{"formula": "Ge2TeS3", "sg": "C2", "xc": "revTPSS", "remark": "doubtful", "direction-averaged hole mass m_h (harmonic mean) [m_0]": 0.710}
{"formula": "Ga₂ClBr₅", "sg": "Pm", "xc": "r2SCAN+D3(BJ)", "remark": "doubtful", "direction-averaged hole mass m_h (harmonic mean) [m_0]": 1.626}
{"formula": "ScOBr", "sg": "C2/m", "case": "on the lattice of ScOI", "xc": "LDA", "remark": "doubtful", "direction-averaged hole mass m_h (harmonic mean) [m_0]": 1.323}
{"formula": "Ta₂Y₃N₅O₂", "sg": "I4/mmm", "case": "on the lattice of La3Ta2N5O2", "xc": "r²SCAN", "direction-averaged hole mass m_h (harmonic mean) [m_0]": 0.832}
{"formula": "β-GaN", "case": "-1.6% uniaxial strain along [110]", "xc": "GLLB-SC", "direction-averaged hole mass m_h (harmonic mean) [m_0]": 0.440, "observed": "unstrained GaN (wurtzite, P63mc): hole mass = 0.8 m_e"}
{"formula": "Rb2CaCl2Br2", "sg": "I4/mmm", "xc": "GGA-PBEsol", "direction-averaged hole mass m_h (harmonic mean) [m_0]": 2.086, "G_H [GPa]": 8.80, "E_VRH [GPa]": 22.84, "elastic stiffness coefficient c11 [GPa]": 45.55, "elastic stiffness coefficient c12 [GPa]": 6.81}
{"formula": "Pb₂CdMgO₄", "sg": "Pmm2", "case": "on the lattice of MgCdSn2O4", "xc": "TASK", "direction-averaged hole mass m_h (harmonic mean) [m_0]": 0.857, "median energy of optical transitions [eV]": 5.889}
{"formula": "Rb2TeCl4Br2", "sg": "I4/mmm", "case": "-1.6% uniaxial strain along [110]", "xc": "GGA-PBEsol", "direction-averaged hole mass m_h (harmonic mean) [m_0]": 1.274, "total energy per atom referenced to zero strain [meV/atom]": 0.540, "uniaxial stress (+ tensile, − compressive) [GPa]": -0.226}
{"formula": "SrSO3", "sg": "P21/m", "xc": "TPSS", "direction-averaged hole mass m_h (harmonic mean) [m_0]": 2.352}
{"formula": "HfIn₂MgO₆", "sg": "R3̄", "case": "-1.5% uniaxial strain along [1-100], other dimensions held", "xc": "optB88-vdW", "remark": "doubtful", "direction-averaged hole mass m_h (harmonic mean) [m_0]": 1.605}
{"formula": "C6H16O4P2", "sg": "P-1", "case": "at 8 GPa", "xc": "optPBE-vdW", "direction-averaged hole mass m_h (harmonic mean) [m_0]": 1.322}
{"formula": "Ga4TeSeS2", "case": "sheet, -0.75% uniaxial strain along a shortest lattice vector", "xc": "MS2", "direction-averaged hole mass m_h (harmonic mean) [m_0]": 0.218}
{"formula": "HgK₂SiTe₄", "sg": "P4/nbm", "case": "P-42m order with 100% unlike pairs", "xc": "r²SCAN", "direction-averaged hole mass m_h (harmonic mean) [m_0]": 1.159, "energy difference ΔE with respect to the I4̄2m ordered configuration [meV/atom]": 18.49}
{"formula": "Bi₂Ca₄O", "sg": "I4/mmm", "xc": "WC", "direction-averaged hole mass m_h (harmonic mean) [m_0]": 0.176}
{"formula": "C₅H₈Te₃", "sg": "C2/c", "case": "at 4 GPa", "xc": "rVV10", "direction-averaged hole mass m_h (harmonic mean) [m_0]": 0.468}
{"formula": "BiMgNaI₆", "sg": "P312", "xc": "GGA-PBEsol", "remark": "doubtful", "direction-averaged hole mass m_h (harmonic mean) [m_0]": 1.179}